Formula	Symmetry	Functional	Remark	Direct-transition absorption onset at α = 1 × 10⁴ cm⁻¹ [eV]	Theoretical E<sub>onset</sub> − E<sub>g</sub> [eV]	Direct-transition absorption onset at α = 10 × 10⁴ cm⁻¹ [eV]	589 nm absorption coefficient due to k-conserving transitions [per μm]	Ideal solar cell efficiency η (thickness L = 0.5 μm, direct absorption) [%]
B<sub>6</sub>N<sub>6</sub>H<sub>10</sub>	C2/c, monoclinic	r2SCAN+rVV10 shifted to the HSE06 gap	-	5.79	0.20	5.83	0.00	0.0
BaPb3Br4F4	P4mm	r2SCAN shifted to the HSE06 gap with spin–orbit coupling	-	3.99	0.46	4.15	0.00	0.3
CaCoTeO<sub>5</sub>	C2/c, monoclinic	r2SCAN+U shifted to the HSE06 gap	-	3.56	0.83	4.36	0.00	1.6
RbTa(PO<sub>4</sub>)<sub>2</sub>	P-3, trigonal	r2SCAN shifted to the HSE06 gap	-	5.44	0.06	5.50	0.00	0.0
Rb<sub>4</sub>Au<sub>2</sub>ICl	P2/m, monoclinic	r2SCAN+rVV10 shifted to the HSE06 gap	-	3.40	0.12	3.61	0.00	1.8
CuNiF4	Cmmm	r2SCAN+U shifted to the HSE06 gap	-	3.91	0.24	4.45	0.00	0.2
Ra<sub>3</sub>Co<sub>2</sub>H<sub>12</sub>	P-3m1, trigonal	r2SCAN shifted to the HSE06 gap	-	4.31	0.17	5.60	0.00	0.0
K<sub>3</sub>CuO<sub>2</sub>	P4<sub>1</sub>2<sub>1</sub>2, tetragonal	r2SCAN shifted to the HSE06 gap	-	3.86	0.60	4.44	0.00	0.6
Tl<sub>2</sub>PbP<sub>2</sub>O<sub>7</sub>	R32, rhombohedral	r2SCAN shifted to the HSE06 gap	-	4.62	1.03	4.68	0.00	0.0
PmCrWO<sub>6</sub>	P-31c, trigonal	r2SCAN+U shifted to the HSE06 gap	4f levels left out	3.92	0.24	4.00	0.00	0.1
Ba<sub>2</sub>ScV<sub>3</sub>O<sub>11</sub>	P2<sub>1</sub>/c, monoclinic	r2SCAN shifted to the HSE06 gap	-	4.87	0.06	5.19	0.00	0.0
LaCu(SO4)2	P-3m1	r2SCAN shifted to the HSE06 gap	-	4.02	0.03	4.69	0.00	0.0
RbKPbF<sub>6</sub>	P-31c, trigonal	r2SCAN shifted to the HSE06 gap	-	6.15	0.28	6.37	0.00	0.0
RbLiMgSe<sub>2</sub>	C2/m, monoclinic	r2SCAN+rVV10 shifted to the HSE06 gap	-	3.62	0.06	4.63	0.00	0.8
Na3CeSm2S6	C2/m	r2SCAN shifted to the HSE06 gap	4f levels left out	3.03	0.19	5.39	0.00	3.6
Br$_{2}$Cl$_{4}$Rb$_{2}$Th	No. 139	r2SCAN+rVV10 shifted to the HSE06 gap	-	6.06	0.29	6.13	0.00	0.0
MgCoSnF6	P312	r2SCAN+U shifted to the HSE06 gap	-	5.51	0.73	5.58	0.00	0.0
MgSO<sub>4</sub>	I4<sub>1</sub>/amd, tetragonal	r2SCAN shifted to the HSE06 gap	-	9.04	1.10	9.75	0.00	0.0
K<sub>2</sub>Mo<sub>2</sub>O<sub>7</sub>	C2/m, monoclinic	r2SCAN shifted to the HSE06 gap	-	5.55	0.04	5.57	0.00	0.0
BiAlO<sub>3</sub>	R3m, rhombohedral	r2SCAN shifted to the HSE06 gap	-	4.16	0.12	4.63	0.00	0.0
C<sub>8</sub>H<sub>9</sub>NO<sub>9</sub>Zn	P-1, triclinic	r2SCAN+rVV10 shifted to the HSE06 gap	-	3.71	0.02	3.81	0.00	0.5
PbCo<sub>2</sub>SbO<sub>6</sub>	R3, rhombohedral	r2SCAN+U shifted to the HSE06 gap	-	3.63	0.06	3.77	0.00	0.8
NO2F	P21/c	r2SCAN+rVV10 shifted to the HSE06 gap	-	6.51	0.04	7.26	0.00	0.0
δ-Lu<sub>6</sub>UO<sub>12</sub>	-	r2SCAN shifted to the HSE06 gap	-	4.38	0.77	4.90	0.00	0.2
Na<sub>2</sub>Se<sub>2</sub>O<sub>7</sub>	P-1, triclinic	r2SCAN shifted to the HSE06 gap	-	5.67	0.51	6.23	0.00	0.0
CaLuIO6	P-31c	r2SCAN shifted to the HSE06 gap	-	4.97	0.39	5.46	0.00	0.0
CsBi<sub>4</sub>F<sub>13</sub>	I-4, tetragonal	r2SCAN shifted to the HSE06 gap	-	6.71	0.24	6.95	0.00	0.0
Rb<sub>3</sub>Ac(BO<sub>3</sub>)<sub>2</sub>	P-3m1, trigonal	r2SCAN shifted to the HSE06 gap	-	5.58	1.24	7.05	0.00	0.0
Cl$_{5}$FRb$_{2}$U	No. 8	r2SCAN+U shifted to the HSE06 gap	-	5.26	1.87	5.42	0.00	0.4
TlH<sub>2</sub>PO<sub>4</sub>	P2<sub>1</sub>/c, monoclinic	r2SCAN shifted to the HSE06 gap	-	5.61	0.09	6.17	0.00	0.0
Na<sub>4</sub>Lu(CO<sub>3</sub>)<sub>3</sub>F	Cc, monoclinic	r2SCAN shifted to the HSE06 gap	-	6.98	0.38	8.31	0.00	0.0
NaCd2Cl5	Cmcm	r2SCAN+rVV10 shifted to the HSE06 gap	-	4.91	0.80	5.38	0.00	0.0